Crystal, System, Functional, Remark, Reaction barrier measured from the adsorbed reactant [eV]
reaction Hf(CH3)2Cp2* → Hf(CH3)Cp2* + CH3* on Hf/N-terminated HfN(100), -, optB88-vdW//rev-vdW-DF2, "the same calculation in rev-vdW-DF2 missed its lab check; an adsorbed state has a lower form, perhaps behind a barrier", 0.66
"Al–(Me-amd) bond cleavage in Al(Me-amd)(C2H5)* on Al-terminated NiAl(100), giving Al(C2H5)* + Me-amd*", "Me-amd: N,N'-dimethylacetamidinate", r2SCAN+rVV10//rev-vdW-DF2, the same calculation in rev-vdW-DF2 missed its lab check, 0.89